PBE predicts that rhombohedral LaYAl2O6 (#155) has a wavenumber of the lowest-lying optical phonon at the Brillouin zone centre (negative if imaginary) of -83.76 1/cm, an average high-frequency dielectric constant of 4.461, a n_avg (long-wavelength limit, mean over directions) of 2.112 and a signed birefringence (nε − nω) of -0.037.

PET-OMat-S (machine-learned potential) predicts that tetragonal La2CrO4 (#139) has a wavenumber of the lowest-lying optical phonon at the Brillouin zone centre (negative if imaginary) of -72.17 1/cm.

LDA predicts that CdCl2-type NiCl2 (pressurized to 3 GPa) has a wavenumber of the lowest-lying optical phonon at the Brillouin zone centre (negative if imaginary) of 195.3 1/cm.

PBE+D3(BJ) predicts that a sheet of GaS has a wavenumber of the lowest-lying optical phonon at the Brillouin zone centre (negative if imaginary) of 67.07 1/cm.

MACE-MPA-0 (machine-learned potential) predicts that rhombohedral MnCrTi2O6 (#146) has a wavenumber of the lowest-lying optical phonon at the Brillouin zone centre (negative if imaginary) of -79.04 1/cm.

PET-OMat-S+D3(BJ) (machine-learned potential) predicts that rhombohedral BiSbSeTe2 (#160) ((0001)-plane biaxial strain: +3.6%, cell clamped out of plane) has a wavenumber of the lowest-lying optical phonon at the Brillouin zone centre (negative if imaginary) of 37.44 1/cm.

PBE predicts that rhombohedral SnP3 (#166) (+4.5% [0001] uniaxial strain) has a wavenumber of the lowest-lying optical phonon at the Brillouin zone centre (negative if imaginary) of 72.63 1/cm.

PET-OMAD-S (machine-learned potential) gives monoclinic Ta2NbPO10 (#6) a wavenumber of the lowest-lying optical phonon at the Brillouin zone centre (negative if imaginary) of -472.2 1/cm.